Simulation summary

Compound, Theory, Remark, Segregation energy from the same defect in bulk CuAl2 (negative if bound) [eV]
diffusion of the pair of substitutional Sn and a vacancy on Al sites along the (112)[1-10] symmetric tilt grain boundary in θ-CuAl2, DFT (PBEsol), not checked against measurements, -1.17